crystal, symmetry, system, theory, result
tetragonal Ta-Mo compound TaMo4, "I4/mmm, tetragonal", "Mn_{Mo} (8-fold site), 1 in 20", r2SCAN meta-GGA, energy of substitution 0.74 eV
Ag2Cu, P3m1, "In substituting for Ag (site 6 of 6), 1 in 24", HSE06 hybrid DFT, mean density of states in a window of roughly ±0.4 eV centred on EF 0.251 states/eV per atom
orthorhombic TaVO5 (tantalum vanadium oxide), "Pnma, orthorhombic", "Ir_{V}, 1 in 4", mBEEF, calculated max. energy gap near EF 1.165 eV; calculated gap between the highest occupied and lowest unoccupied levels 1.165 eV
Sc4InGeC2, P-6m2, "(11-20) surface, 8.2 Å film", HSE12+SOC, calculated band-gap energy 0.00 eV
orthorhombic Fe-Al compound FeAl6, "Cmcm, orthorhombic", "Cd_{Al} (site 1 of 3), 1 in 24", r2SCAN meta-GGA, mean density of states in a window of roughly ±0.4 eV centred on EF 0.305 states/eV per atom
LuHCl, -, "neutral Va_{H} in a sheet, 24-atom cell", r2SCAN meta-GGA, thickness between the outermost atoms 5.992 angstrom; mean radial shift ⟨Δr⟩ of the defect's first neighbours (negative if inward) -0.042 angstrom; largest atomic shift in the host crystal 0.050 angstrom
trigonal Si11C, "P3m1, trigonal", "Ge_{C}, 1 in 4", r2SCAN meta-GGA, a 3.756 angstrom; c-axis length 18.63 angstrom; ⟨dNN⟩ at the dopant site 2.343 angstrom; change in average atomic volume 2.452 %
tetragonal Na4SnSe4 (sodium tin selenide), "P-421c, tetragonal", "(001) surface plane, 7.3 Å film", HSE06 hybrid DFT, calculated min. direct gap 2.648 eV